Calculated properties

crystal  space group  system  functional  surface energy [J/m²]
hexagonal HfTiIr2Sn2  P-6  (10-10) surface plane  r²SCAN  1.65
CsCl-type YIn  -  (210) surface plane  r²SCAN  1.08